DFT results

Task: estimate the r²SCAN result for tetragonal Al2CuRh3 (P4/mmm, No. 123).
Answer: mean atomic volume 13 A^3/atom